bare rutile TiO2(110), reaction Ti(acac)4* + 4 H* (on O) → Ti vacancy holding 4 H + Ti(acac)4(g) at a top Ti atom (originally bonded to 5 O), 1.15 nm² cell by r2SCAN+rVV10 (remark: not checked against measurements; a state may be metastable; crowded by its periodic images; sensitive to the slab's thickness) => etch product desorption energy 3.00 eV
β-phase ZrF4(100), reaction Zr* + 4 F* → Zr vacancy + ZrF4(g) at a top Zr atom (originally bonded to 6 F), simulation cell with a 1.54 nm² cross-section parallel to the surface by r2SCAN+rVV10 (remark: not checked against measurements) => etch product desorption energy 3.45 eV
Co(0001) with an adatom, reaction CoCl2(PMe3)* → CoCl2(PMe3)(g) at the added Co atom (originally bonded to 3 Co), simulation cell with a 1.31 nm² cross-section parallel to the surface by rev-vdW-DF2//r2SCAN+rVV10 (remark: not checked against measurements; a state may be metastable; another spin state is close in energy) => etch product desorption energy 3.39 eV
(01-12) face of α-AlF3 after addition of one AlF3 formula unit, reaction AlH2* + F* → AlH2F(g) at the added Al atom (originally bonded to 5 F), simulation cell with a 1.92 nm² cross-section parallel to the surface by ωB97M-V//r2SCAN+rVV10 (remark: not checked against measurements; a state may be metastable) => etch product desorption energy 2.71 eV
HfO2(-111) (monoclinic, fluorinated surface, 18.3 F/nm²), reaction HfCl3* + F* → Hf vacancy + HfFCl3(g) at a top Hf atom (originally bonded to already come out onto the surface, 6.3 Å from its site, and has 6 F), with surface reconstruction, 1.31 nm² surface cell by ωB97M-V//r2SCAN+rVV10 (remark: not checked against measurements; the surface has many rebuilt forms, and lower ones may exist; the surface is metastable, as it has a lower form) => etch product desorption energy 2.83 eV
CoCl2 surface with (10-14) orientation, reaction CoBr* + Cl* → Co vacancy + CoClBr(g) at a top Co atom (originally bonded to 5 Cl), simulation cell with a 1.49 nm² cross-section parallel to the surface by rev-vdW-DF2//r2SCAN+rVV10 (remark: not checked against measurements) => etch product desorption energy 2.14 eV
NiCl2(10-14) with one added NiCl2 unit, reaction Ni(TMEDA)* + 2 Cl* → NiCl2(TMEDA)(g) (TMEDA = tetramethylethylenediamine) at the added Ni atom (originally bonded to 4 Cl), simulation cell with a 1.44 nm² cross-section parallel to the surface by rev-vdW-DF2//r2SCAN+rVV10 (remark: not checked against measurements) => etch product desorption energy 1.32 eV
fluorinated β-Ga2O3(010), θ(F) = 11.6 nm⁻², reaction Ga(OCH3)2* + F* → Ga vacancy + GaF(OCH3)2(g) at a top Ga atom (originally bonded to 3 F and 2 O), simulation cell with a 1.37 nm² cross-section parallel to the surface by rev-vdW-DF2//r2SCAN+rVV10 (remark: not checked against measurements; the surface is metastable, as it has a lower form) => etch product desorption energy 4.74 eV